| Formula | Space group | Theory | Magnetic moment [μB per atom] |
|---|---|---|---|
| As2BaCu2 | P-3m1, #164 | r2SCAN meta-GGA | 0.0 |
| Ca4F3LiN2 | C2/m, #12 | r2SCAN meta-GGA | 0.0 |
| Ba2H2I3K | I4mm, #107 | r2SCAN meta-GGA | 0.0 |
| As2OYb4 | I4/mmm, #139 | r2SCAN meta-GGA | 0.0 |
| I2InK | P4/mmm, #123 | rev-vdW-DF2 | 0.0 |
| AgCaSb | P63mc, #186 | r²SCAN+rVV10 | 0.0 |
| WN2H | P3m1 | r2SCAN meta-GGA | 0.0 |
| Cu2Li2S4Zr | C2/m, #12 | r2SCAN meta-GGA | 0.0 |
| B2Li2O6Ti | R-3, #148 | HSE06 hybrid DFT | 0.0 |
| sodium antimony disulfide | Fdd2, #43 | r²SCAN+rVV10 | 0.0 |
| Cl2ILa | P21/m, #11 | r²SCAN+rVV10 | 0.0 |
| H3HfRu | Cmcm, #63 | r2SCAN meta-GGA | 0.0 |
| lithium amide | Pnma, #62 | r²SCAN+D3 | 0.0 |
| PbPtRh3Sb3 | P3m1, #156 | r2SCAN meta-GGA | 0.0 |
| F4O5Tc2 | P-1, #2 | r²SCAN+rVV10 | 0.0 |
| SrCa3Pd | P4/mmm | DFT (PBEsol) | 0.0 |
| BrCu5Te2 | P212121, #19 | r2SCAN meta-GGA | 0.0 |
| cesium lithium molybdate | I-4, #82 | r²SCAN+rVV10 | 0.0 |
| D022 TaPd3 | I4/mmm | r2SCAN meta-GGA | 0.0 |
| BaCaSi | Pnma, #62 | LAK | 0.0 |
| lanthanum oxybromide | P4/nmm, #129 | r²SCAN+D4 | 0.0 |
| NaCd(SCN)3 | P63/m | r2SCAN meta-GGA | 0.0 |
| BiO5PbV | C2/m, #12 | r2SCAN meta-GGA | 0.0 |
| RuZn3 | I4/mmm, #139 | r2SCAN meta-GGA | 0.1 |